Calculated properties

O<sub>4</sub>TaY in P2/c, (010) face, 5.4 Å film | LDA | surface energy 0.9 J/m²